Simulation summary

Formula & System & Theory & Remark & Fermi-level-independent charge state in the band gap of amorphous InGaZn$_{4}$O$_{7}$ [e] \\
\hline
O-vacancy defect with H and F added, near the a-HfO$_{2}$/a-InGaZn$_{4}$O$_{7}$ heterointerface & in the amorphous HfO$_{2}$, 0.2 Å away from interface 1 & r2SCAN & one site in one model; shallow levels aren't counted; includes a wider rearrangement of the stack & 2 \\
O vacancy in the vicinity of the a-InGaZn$_{4}$O$_{7}$/a-Al$_{2}$O$_{3}$ interface & within a-Al$_{2}$O$_{3}$, 5.1 Å beyond interface 2, first shell of 3 Al & r2SCAN & one site in one model; shallow levels aren't counted; a lower structure may be missing & 2 \\